DFT results

r²SCAN+rVV10 predicts that Al(111) deposited on Li-ended γ-LiAlO2-structured LiAlO2(101) has an interfacial distance of 2.00 Å. r²SCAN+rVV10 predicts that Pd(111) on KTaO3(110) (cubic perovskite structure) has an interfacial distance of 1.92 Å. r²SCAN+rVV10 predicts that Ta(110) deposited on HfO2(100) (polar orthorhombic hafnia type) has an interfacial distance of 1.39 Å. r²SCAN+rVV10 predicts that Co(0001) deposited on TiSi2(111) (C49 type) has an interfacial distance of 1.67 Å. r²SCAN+rVV10 gives W(110) deposited on X2 oxyorthosilicate-structured Y2SiO5(−111) an interfacial distance of 1.78 Å. r²SCAN+rVV10 gives Na(110) on ZrSiO4(100) (zircon structure) an interfacial distance of 1.61 Å. r²SCAN+rVV10 predicts that Nb(110) deposited on Zr-ended orthorhombic perovskite-structured CaZrO3(010) has an interfacial distance of 2.10 Å. r²SCAN+rVV10 predicts that Ir(001) deposited on zircon-structured ZrSiO4(100) has an interfacial distance of 1.92 Å. r²SCAN+rVV10 predicts that Cu(001) deposited on calcite-structured MgCO3(10−14) has an interfacial distance of 2.24 Å. r²SCAN+rVV10 predicts that Pt(111) deposited on molybdenum disilicide-structured MoSi2(001) has an interfacial distance of 1.87 Å. r²SCAN+rVV10 gives Sb(0001) on Si2N2O(110) (sinoite structure) an interfacial distance of 2.03 Å. r²SCAN+rVV10 gives La(111) deposited on orthorhombic perovskite-structured LaScO3(001) an interfacial distance of 1.69 Å. r²SCAN+rVV10 predicts that Hf(0001) deposited on Co2Si-structured Ni2Si(210) has an interfacial distance of 2.00 Å. r²SCAN+rVV10 gives Os(0001) deposited on scheelite-structured CaWO4(001) an interfacial distance of 2.07 Å. r²SCAN+rVV10 predicts that V(110) deposited on rock salt-structured NaF(001) has an interfacial distance of 2.43 Å. r²SCAN+rVV10 predicts that Ir(111) on SrO-ended SrTiO3(001) (cubic perovskite structure) (remark: the interface didn't stay intact) has an interfacial distance of 2.34 Å. r²SCAN+rVV10 gives Pd(111) deposited on fluorite-structured NiSi2(111) an interfacial distance of 1.76 Å. r²SCAN+rVV10 gives Sn(100) deposited on rutile-structured MgF2(101) an interfacial distance of 2.87 Å. r²SCAN+rVV10 predicts that Zn(0001) deposited on Li-ended γ-LiAlO2-structured LiAlO2(101) has an interfacial distance of 1.95 Å. r²SCAN+rVV10 predicts that Ag(111) on SiO2(101) (α-cristobalite structure) has an interfacial distance of 2.63 Å. r²SCAN+rVV10 gives Au(111) deposited on orthorhombic perovskite-structured LaInO3(001) an interfacial distance of 2.29 Å. r²SCAN+rVV10 gives Ti(0001) deposited on C(111) (diamond type) an interfacial distance of 1.75 Å. r²SCAN+rVV10 gives Ag(111) on TiO2(110) (rutile structure) an interfacial distance of 2.02 Å. r²SCAN+rVV10 gives CuAu(101) deposited on SiO2(001) (α-cristobalite type) an interfacial distance of 1.10 Å.